Nb$_7$Ru$_6$B$_8$ [P6/m, hexagonal], at the r2SCAN equilibrium geometry
functional: r2SCAN with spin–orbit coupling + Boltzmann transport with a constant mean free path
remark: the same calculation in r2SCAN missed its lab check; so anisotropic that a polycrystal's value can lie far from the mean
apparent carrier conc. n$_{Hall}$ at 295 K (from magnitude of avg. R$_H$): 2.53 ×10²² cm⁻³
Hall mobility at 295 K divided by the mean free path in nm: 1.04 cm² V⁻¹ s⁻¹

molybdenum borosilicide [I4/mcm, tetragonal], at the r2SCAN equilibrium geometry
functional: r2SCAN with spin–orbit coupling + Boltzmann transport with a constant mean free path
remark: the same calculation in r2SCAN missed its lab check
apparent carrier conc. n$_{Hall}$ at 295 K (from magnitude of avg. R$_H$): 14.0 ×10²² cm⁻³
Hall mobility at 295 K divided by the mean free path in nm: 0.423 cm² V⁻¹ s⁻¹

Chevrel LiMo$_6$Se$_8$, at the r2SCAN equilibrium geometry
functional: HSE06 + Boltzmann transport with a constant mean free path
remark: the same calculation in r2SCAN missed its lab check; the mean Hall coefficient's sign depends on the scattering that is assumed
apparent carrier conc. n$_{Hall}$ at 295 K (from magnitude of avg. R$_H$): 0.604 ×10²² cm⁻³
Hall mobility at 295 K divided by the mean free path in nm: 2.22 cm² V⁻¹ s⁻¹

ScCuSi [Pnma, orthorhombic], geometry optimized at the r²SCAN level, axis convention b < a < c
functional: PBEsol + Boltzmann transport with a constant mean free path
remark: the same calculation in r2SCAN missed its lab check
apparent carrier conc. n$_{Hall}$ at 295 K (from magnitude of avg. R$_H$): 1.33 ×10²² cm⁻³
Hall mobility at 295 K divided by the mean free path in nm: 1.57 cm² V⁻¹ s⁻¹

fluorite-type LaH2 [Fm-3m], r2SCAN structure
functional: r2SCAN + Boltzmann transport with a constant mean free path
remark: this method missed its lab check
apparent carrier conc. n$_{Hall}$ at 295 K (from magnitude of avg. R$_H$): 42.9 ×10²² cm⁻³
Hall mobility at 295 K divided by the mean free path in nm: 0.0838 cm² V⁻¹ s⁻¹

BaAu$_5$ [P6/mmm, hexagonal], at the r2SCAN equilibrium geometry
functional: PBEsol + Boltzmann transport with a constant mean free path
remark: the same calculation in r2SCAN missed its lab check; so anisotropic that a polycrystal's value can lie far from the mean
apparent carrier conc. n$_{Hall}$ at 295 K (from magnitude of avg. R$_H$): 4.97 ×10²² cm⁻³
Hall mobility at 295 K divided by the mean free path in nm: 0.954 cm² V⁻¹ s⁻¹

L12 LaSn3 [Pm-3m], r2SCAN structure
functional: HSE06 + Boltzmann transport with a constant mean free path
remark: the same calculation in r2SCAN missed its lab check
apparent carrier conc. n$_{Hall}$ at 295 K (from magnitude of avg. R$_H$): 8.26 ×10²² cm⁻³
Hall mobility at 295 K divided by the mean free path in nm: 0.782 cm² V⁻¹ s⁻¹

CoZn$_{13}$ [C2/m, monoclinic], DFT structure at the r2SCAN level, a axis longest and c shortest
functional: r2SCAN + Boltzmann transport with a constant mean free path
remark: this method missed its lab check; the bands' parts of the mean Hall coefficient nearly cancel, so unequal scattering could change even its sign
apparent carrier conc. n$_{Hall}$ at 295 K (from magnitude of avg. R$_H$): 3.64 ×10²² cm⁻³
Hall mobility at 295 K divided by the mean free path in nm: 0.961 cm² V⁻¹ s⁻¹

Ca3Pd2 [R-3], r2SCAN structure
functional: HSE06 + Boltzmann transport with a constant mean free path
remark: the same calculation in r2SCAN missed its lab check
apparent carrier conc. n$_{Hall}$ at 295 K (from magnitude of avg. R$_H$): 2.24 ×10²² cm⁻³
Hall mobility at 295 K divided by the mean free path in nm: 0.976 cm² V⁻¹ s⁻¹

MoCoB [Pnma, orthorhombic], geometry optimized at the r²SCAN level, axis convention b < a < c
functional: r2SCAN with spin–orbit coupling + Boltzmann transport with a constant mean free path
remark: the same calculation in r2SCAN missed its lab check
apparent carrier conc. n$_{Hall}$ at 295 K (from magnitude of avg. R$_H$): 1.34 ×10²² cm⁻³
Hall mobility at 295 K divided by the mean free path in nm: 1.30 cm² V⁻¹ s⁻¹

Zr2Al [I4/mcm], r2SCAN structure
functional: PBEsol + Boltzmann transport with a constant mean free path
remark: the same calculation in r2SCAN missed its lab check
apparent carrier conc. n$_{Hall}$ at 295 K (from magnitude of avg. R$_H$): 3.54 ×10²² cm⁻³
Hall mobility at 295 K divided by the mean free path in nm: 1.44 cm² V⁻¹ s⁻¹

silver bismuthate [R$\bar{3}$, rhombohedral], at the r2SCAN equilibrium geometry
functional: LAK + Boltzmann transport with a constant mean free path
remark: the same calculation in r2SCAN missed its lab check; its Fermi surface is small, so slight doping could change this greatly
apparent carrier conc. n$_{Hall}$ at 295 K (from magnitude of avg. R$_H$): 0.0885 ×10²² cm⁻³
Hall mobility at 295 K divided by the mean free path in nm: 3.07 cm² V⁻¹ s⁻¹

Y3Ge5 [Fdd2], r2SCAN structure, axes a < c < b
functional: r2SCAN with spin–orbit coupling + Boltzmann transport with a constant mean free path
remark: the same calculation in r2SCAN missed its lab check; so anisotropic that a polycrystal's value can lie far from the mean
apparent carrier conc. n$_{Hall}$ at 295 K (from magnitude of avg. R$_H$): 1.16 ×10²² cm⁻³
Hall mobility at 295 K divided by the mean free path in nm: 1.70 cm² V⁻¹ s⁻¹

NbIr [P4/mmm], r2SCAN structure
functional: r2SCAN with spin–orbit coupling + Boltzmann transport with a constant mean free path
remark: the same calculation in r2SCAN missed its lab check; the lattice has imaginary phonons at 295 K in one or more functionals
apparent carrier conc. n$_{Hall}$ at 295 K (from magnitude of avg. R$_H$): 7.76 ×10²² cm⁻³
Hall mobility at 295 K divided by the mean free path in nm: 1.33 cm² V⁻¹ s⁻¹

LaRu2Ge2 [I4/mmm], r2SCAN structure
functional: r2SCAN with spin–orbit coupling + Boltzmann transport with a constant mean free path
remark: the same calculation in r2SCAN missed its lab check; so anisotropic that a polycrystal's value can lie far from the mean
apparent carrier conc. n$_{Hall}$ at 295 K (from magnitude of avg. R$_H$): 2.25 ×10²² cm⁻³
Hall mobility at 295 K divided by the mean free path in nm: 1.56 cm² V⁻¹ s⁻¹

La3PbC [Pm-3m], r2SCAN structure
functional: PBEsol + Boltzmann transport with a constant mean free path
remark: the same calculation in r2SCAN missed its lab check
apparent carrier conc. n$_{Hall}$ at 295 K (from magnitude of avg. R$_H$): 0.829 ×10²² cm⁻³
Hall mobility at 295 K divided by the mean free path in nm: 2.93 cm² V⁻¹ s⁻¹